DFT results

Task: estimate the r²SCAN result for Na6Mg2(CO3)4(SO4) (Fd-3, no. 203).
Answer: average Bader volume per Na atom 8.7 Å3, average Bader volume per Mg atom 4.7 Å3, average Bader volume per C atom 3.3 Å3, average Bader volume per S atom 3.6 Å3 and average Bader volume per O atom 15.8 Å3

Q: What does r²SCAN give for W2Ru5Ir (Amm2, no. 38)?
A: The average Bader volume per W atom is 12.9 Å3, the average Bader volume per Ru atom is 14.1 Å3 and the average Bader volume per Ir atom is 16.3 Å3.